Simulation summary

With DFT (PBE), we obtain for GeSiO4 (space group P21) (+2.25% shear strain between [001] and [010]) a ⟨d_NN⟩ of 1.672 Å, a shortest Ge–neighbor distance in the first coordination shell of 1.754 Å and a maximum first-shell bond length around germanium of 1.771 Å. With DFT (PBEsol), we obtain for P2ScTa (space group P-3m1) ((0001) plane strained biaxially by +3%, remaining dimensions unchanged) a ⟨d_NN⟩ of 2.576 Å, a shortest Sc–neighbor distance in the first coordination shell of 2.615 Å and a maximum first-shell bond length around scandium of 2.741 Å. With DFT (PBEsol), we obtain for RuCoNiSi6 (space group P3m1) (+2.25% shear strain between [11-20] and [0001]) a ⟨d_NN⟩ of 2.317 Å, a shortest Si–neighbor distance in the first coordination shell of 2.265 Å and a maximum first-shell bond length around silicon of 2.920 Å. With DFT (PBE), we obtain for rutile GeO2 (space group P4_2/mnm) (-4.5% [001] uniaxial strain, lateral dimensions fixed) (remark: doubtful) a ⟨d_NN⟩ of 1.846 Å and a shortest Ge–neighbor distance in the first coordination shell of 1.846 Å. With DFT (PBEsol), we obtain for CuGaS2 (space group P3m1) (-1% equibiaxial strain in (0001)) (remark: doubtful) a ⟨d_NN⟩ of 2.241 Å and a shortest S–neighbor distance in the first coordination shell of 2.223 Å. Calculations on Ta4WN5 (space group P-6m2) (+2% uniaxial strain along [0001], other dimensions held) with r2SCAN meta-GGA yield a ⟨d_NN⟩ of 2.233 Å, a shortest N–neighbor distance in the first coordination shell of 2.217 Å and a maximum first-shell bond length around nitrogen of 2.252 Å. With DFT (PBEsol), we obtain for Au2InN (space group P4/mmm) (constrained to the NaAu2N lattice) a ⟨d_NN⟩ of 2.164 Å and a mean bond length between the In site and its 2 nearest neighbours of 2.438 Å. With DFT (PBE), we obtain for Co3Ge2SiTi3 (space group P-62m) ((0001) plane strained biaxially by +1%, remaining dimensions unchanged) a ⟨d_NN⟩ of 2.465 Å, a shortest Ti–neighbor distance in the first coordination shell of 2.622 Å and a maximum first-shell bond length around titanium of 3.226 Å. Calculations on LiO2Ti (space group R-3m) (constrained to the LiAlO2 lattice) with DFT (PBEsol) yield a ⟨d_NN⟩ of 2.004 Å and a mean bond length between the Ti site and its 6 nearest neighbours of 2.005 Å. Calculations on K2NiF4-type O4RuSr2 ((001) plane strained biaxially by -2.4%, remaining dimensions unchanged) with DFT (PBE) yield a ⟨d_NN⟩ of 2.109 Å, a shortest Ru–neighbor distance in the first coordination shell of 1.894 Å and a maximum first-shell bond length around ruthenium of 2.103 Å. With DFT (PBEsol), we obtain for a 2D sheet of PtSnTe4 (biaxial in-plane strain ε = +3.6%) a ⟨d_NN⟩ of 2.752 Å, a distance between the outermost atomic planes of 3.161 Å, a shortest Pt–neighbor distance in the first coordination shell of 2.707 Å and a maximum first-shell bond length around platinum of 2.713 Å. With DFT (PBE), we obtain for CrHf3N4 (space group Pm-3m) (constrained to the Hf3TiN4 lattice) a ⟨d_NN⟩ of 2.243 Å and a mean bond length between the Cr site and its 6 nearest neighbours of 2.243 Å. Calculations on MoSe2Te2Ti (space group P-6m2) (constrained to the WMoSe2Te2 lattice) with PBE+D3(BJ) yield a ⟨d_NN⟩ of 2.639 Å and a mean bond length between the Ti site and its 6 nearest neighbours of 2.731 Å. Calculations on a 2D sheet of MoS2 (biaxial in-plane strain ε = +2.4%) with DFT (PBE) yield a ⟨d_NN⟩ of 2.432 Å, a distance between the outermost atomic planes of 3.078 Å, a shortest Mo–neighbor distance in the first coordination shell of 2.432 Å and a maximum first-shell bond length around molybdenum of 2.432 Å. Calculations on a 2D sheet of AlN with DFT (PBEsol) yield a ⟨d_NN⟩ of 1.798 Å, a distance between the outermost atomic planes of 0.000 Å, a cell parameter a of 3.114 Å and a mean bond length between the Al site and its 3 nearest neighbours of 1.798 Å. Calculations on TiSiC2 (space group P63mc) (+2% biaxial strain in the (0001) plane, other dimensions held) with DFT (PBE) yield a ⟨d_NN⟩ of 1.946 Å, a shortest C–neighbor distance in the first coordination shell of 1.898 Å and a maximum first-shell bond length around carbon of 2.139 Å. Calculations on a 2D sheet of Br3V (biaxial in-plane strain ε = +1%) with DFT (PBEsol) yield a ⟨d_NN⟩ of 2.513 Å, a distance between the outermost atomic planes of 2.884 Å, a shortest V–neighbor distance in the first coordination shell of 2.513 Å and a maximum first-shell bond length around vanadium of 2.513 Å. Calculations on cubic SrTiO3 (space group Pm-3m) (+1.6% biaxial strain in the (001) plane, other dimensions held) with DFT-LDA yield a ⟨d_NN⟩ of 2.108 Å, a shortest Sr–neighbor distance in the first coordination shell of 2.753 Å and a maximum first-shell bond length around strontium of 2.774 Å. With DFT (PBE), we obtain for AlCu2Ni (space group P2/m) ((001) plane strained biaxially by +1%, remaining dimensions unchanged) a ⟨d_NN⟩ of 2.542 Å, a shortest Ni–neighbor distance in the first coordination shell of 2.542 Å and a maximum first-shell bond length around nickel of 2.757 Å. Calculations on rammelsbergite (As2Ni) (+3.6% [010] uniaxial strain, lateral dimensions fixed) with DFT (PBEsol) yield a ⟨d_NN⟩ of 2.386 Å, a shortest Ni–neighbor distance in the first coordination shell of 2.386 Å and a maximum first-shell bond length around nickel of 2.389 Å. Calculations on O2Ti (space group C2/c) (constrained to the GeO2 lattice) with DFT (PBE) yield a ⟨d_NN⟩ of 1.813 Å and a mean bond length between the Ti site and its 4 nearest neighbours of 1.815 Å. Calculations on Hf3O8Zr (space group Cmmm) (+1.8% shear, axes [001] and [100]) with DFT (PBE) yield a ⟨d_NN⟩ of 2.097 Å, a shortest O–neighbor distance in the first coordination shell of 2.087 Å and a maximum first-shell bond length around oxygen of 2.124 Å. With DFT (PBEsol), we obtain for AsCl2Mg4N (space group I-4m2) (constrained to the Mg4NPCl2 lattice) a ⟨d_NN⟩ of 2.330 Å and a mean bond length between the As site and its 6 nearest neighbours of 2.587 Å. Calculations on MoTe4W (space group P-6m2) ((0001) plane strained biaxially by -1.5%, remaining dimensions unchanged) with rev-vdW-DF2 yield a ⟨d_NN⟩ of 2.724 Å, a shortest W–neighbor distance in the first coordination shell of 2.728 Å and a maximum first-shell bond length around tungsten of 2.728 Å.